DFT results

r2SCAN run on Er3CuSnS7 (erbium copper tin sulfide) [P6_3, No. 173] finished: αe = 1.34, polaron binding energy E_pol (electron) = 43 meV, polaron effective mass m*p (electron) = 0.82 m_0, Fröhlich electron-phonon coupling parameter for holes = 1.62, h⁺ polaron binding energy = 52 meV, m_pol (holes) = 1.3 m_0
r2SCAN run on BaNd2ZnO5 (barium neodymium zinc oxide) [I4/mcm, No. 140] finished: shortest Zn–O bond length = 1.95 angstrom, shortest Nd–O bond length = 2.32 angstrom, shortest Ba–O bond length = 2.89 angstrom
r²SCAN+U run on BaYCoMnO5 [Cm, No. 8] finished: phonon free energy Fph(50 K) = 51 meV atom⁻¹, phonon free energy Fph(100 K) = 49 meV atom⁻¹, phonon free energy Fph(200 K) = 37 meV atom⁻¹, phonon free energy Fph(298 K) = 17 meV atom⁻¹, phonon free energy Fph(600 K) = -85 meV atom⁻¹, phonon free energy Fph(1000 K) = -278 meV atom⁻¹
r²SCAN+rVV10 run on MoO3-II [P2_1/m, No. 11], at 300 kelvin finished: phononic part of the thermal conductivity = 9.0 W/(m·K), monoisotopic lattice thermal conductivity = 9.1 W/(m·K), lattice contribution to the thermal conductivity with 100 nm grains = 6.6 W/(m·K), lattice component of thermal diffusivity = 3.7 mm²/s, isochoric volumetric heat capacity = 2.42 MJ/(m³ K), heat-capacity-weighted relative anharmonic linewidth (% of phonon frequency) = 2.0
HSE06+SOC run on Sr4SnSe5 (strontium tin selenide) [I4, No. 79], holes in the valence band finished: Seebeck coefficient (1e+18 cm⁻³ doping, 900 K) = 673 μV K⁻¹, Seebeck coefficient (1e+19 cm⁻³ doping, 900 K) = 474 μV K⁻¹, Seebeck coefficient (1e+20 cm⁻³ doping, 900 K) = 274 μV K⁻¹, Seebeck coefficient (1e+21 cm⁻³ doping, 900 K) = 59 μV K⁻¹
r2SCAN run on La3AlCrS7 [P21] finished: average phonon frequency of the La atoms = 104 1/cm, average phonon frequency of the Al atoms = 338 1/cm, average phonon frequency of the Cr atoms = 169 1/cm, average phonon frequency of the S atoms = 226 1/cm
r2SCAN run on BaMg2S3 (barium magnesium sulfide) [Immm, No. 71] finished: phonon free energy Fph(50 K) = 37 meV atom⁻¹, phonon free energy Fph(100 K) = 34 meV atom⁻¹, phonon free energy Fph(200 K) = 17 meV atom⁻¹, phonon free energy Fph(298 K) = -10 meV atom⁻¹, phonon free energy Fph(600 K) = -133 meV atom⁻¹, phonon free energy Fph(1000 K) = -356 meV atom⁻¹
r²SCAN+SOC run on Tl2HgSiSe4 [I-42m, No. 121], mobile electrons (remark: The undoped crystal's own electrons and holes change the coefficient by 10 μV/K or more up to 10¹⁸ per cm³ at 900 K, and the second set's often at heavier doping and lower temperature too. Those values hang on the gap, and on giving electrons and holes the same relaxation time. r2SCAN usually makes a gap too narrow. HSE06 gives these bands a gap of 1.10 eV) finished: Seebeck coefficient (1e+18 cm⁻³ doping, 600 K) = -537 μV K⁻¹, Seebeck coefficient (1e+19 cm⁻³ doping, 600 K) = -341 μV K⁻¹, Seebeck coefficient (1e+20 cm⁻³ doping, 600 K) = -166 μV K⁻¹, Seebeck coefficient (1e+21 cm⁻³ doping, 600 K) = -45 μV K⁻¹
HSE06+SOC run on Rb2PtCl6 (rubidium platinum chloride) [Fm-3m, No. 225], mobile electrons finished: Seebeck coefficient (1e+18 cm⁻³ doping, 300 K) = -539 μV K⁻¹, Seebeck coefficient (1e+19 cm⁻³ doping, 300 K) = -343 μV K⁻¹, Seebeck coefficient (1e+20 cm⁻³ doping, 300 K) = -160 μV K⁻¹, Seebeck coefficient (1e+21 cm⁻³ doping, 300 K) = -43 μV K⁻¹
r2SCAN run on ordered MgSe0.5S0.5 [R-3m, No. 166], at 300 kelvin finished: 50% quantile of the κL-weighted phonon frequency distribution for a 100 nm grain size = 107 1/cm, 90% quantile of the κL-weighted phonon frequency distribution for a 100 nm grain size = 239 1/cm
r2SCAN run on pyrite-type ZnSe2 finished: distance between nearest selenium atoms = 2.37 angstrom, shortest Zn–Se bond length = 2.65 angstrom
r2SCAN run on Ca2ZnAsN [P21/m] finished: phonon free energy Fph(50 K) = 41 meV atom⁻¹, phonon free energy Fph(100 K) = 38 meV atom⁻¹, phonon free energy Fph(200 K) = 23 meV atom⁻¹, phonon free energy Fph(298 K) = -3 meV atom⁻¹, phonon free energy Fph(600 K) = -121 meV atom⁻¹, phonon free energy Fph(1000 K) = -336 meV atom⁻¹
r²SCAN and HSE06 run on GdTa3O9 [P21/m] (remark: has imaginary modes) finished: ε∞ = 4.55, refractive index = 2.13, Δn = 0.102, electronic zero-frequency reflectivity R(0) = 0.131, electronic polarizability = 21.1 Å³ per formula unit, frequency of the highest polar LO mode = 954 1/cm
r2SCAN run on Ca5Si2O8(SO4) [Pnma, No. 62] (remark: without LO-TO splitting) finished: highest Γ-point phonon frequency = 1185 1/cm
r2SCAN run on PbTi2O6 (lead titanium oxide) [C2/m, No. 12] finished: phonon free energy Fph(50 K) = 67 meV atom⁻¹, phonon free energy Fph(100 K) = 66 meV atom⁻¹, phonon free energy Fph(200 K) = 57 meV atom⁻¹, phonon free energy Fph(298 K) = 41 meV atom⁻¹, phonon free energy Fph(600 K) = -45 meV atom⁻¹, phonon free energy Fph(1000 K) = -213 meV atom⁻¹
HSE06+SOC run on Ca3AsCl3 [Pm-3m, No. 221], holes in the valence band finished: Seebeck coefficient (1e+18 cm⁻³ doping, 900 K) = 632 μV K⁻¹, Seebeck coefficient (1e+19 cm⁻³ doping, 900 K) = 434 μV K⁻¹, Seebeck coefficient (1e+20 cm⁻³ doping, 900 K) = 246 μV K⁻¹, Seebeck coefficient (1e+21 cm⁻³ doping, 900 K) = 112 μV K⁻¹
r2SCAN run on BaSr(CO3)2 [C2/c, No. 15] finished: ε∞ = 2.64, phonon contribution to the static permittivity = 4.77, refractive index = 1.62, Δn = 0.163, electronic zero-frequency reflectivity R(0) = 0.056, electronic polarizability = 12.3 Å³ per formula unit
r²SCAN+rVV10 run on C3H5KN2O5 [Pnnm, No. 58] finished: average phonon frequency of the K atoms = 139 1/cm, average phonon frequency of the C atoms = 967 1/cm, average phonon frequency of the O atoms = 459 1/cm, average phonon frequency of the N atoms = 707 1/cm, average phonon frequency of the H atoms = 1714 1/cm
r2SCAN run on Sr5(BO3)3Br [C222_1, No. 20] finished: Kurtz–Perry effective second-harmonic generation coefficient dKP = 0.54 pm/V, largest nonlinear optical coefficient d with fundamental and second harmonic polarised in the same direction = 0.74 pm/V, Miller coefficient = 0.067 pm/V
r2SCAN run on Sc2RhCuGa4 intermetallic [Amm2, No. 38] finished: ωp = 3.9 eV, rms Fermi velocity = 0.49 ×10⁶ m/s, logarithmic average phonon frequency ω_log = 15 meV, ħω̄_2 = 18 meV, Eliashberg function moment 2∫ω α²F(ω) dω = 120 meV², energy below which phonons contribute 50% of the EPC constant λ = 16 meV
r2SCAN run on K2Be2Si6O15 [Cmc2_1, No. 36] finished: frequency of the highest polar LO mode = 1252 1/cm
r²SCAN+rVV10 and r²SCAN run on SrAg2Se2 [P-3m1] finished: strongest IR peak position = 140 1/cm, maximum IR mode intensity = 448 km/mol, ΣI_IR = 756 km/mol, frequency of the highest polar LO mode = 191 1/cm
r²SCAN+SOC run on orthorhombic Sr2Ge (remark: The undoped crystal's own electrons and holes change the coefficient by 10 μV/K or more up to 10¹⁸ per cm³ at 600 K and up to 10¹⁹ at 900 K, and the second set's often at heavier doping and lower temperature too. Those values, of which some even have their sign reversed, hang on the gap, and on giving electrons and holes the same relaxation time. r2SCAN usually makes a gap too narrow. HSE06 gives these bands a gap of 0.82 eV) finished: intrinsic carrier density at 600 K = 8.7e+16 cm^-3, intrinsic carrier density at 900 K = 1.8e+18 cm^-3
r²SCAN+U and HSE06 run on CeZrF7 (cerium zirconium fluoride) [P2_1, No. 4] finished: strongest IR peak position = 479 1/cm, maximum IR mode intensity = 830 km/mol, ΣI_IR = 3854 km/mol, frequency of the highest polar LO mode = 625 1/cm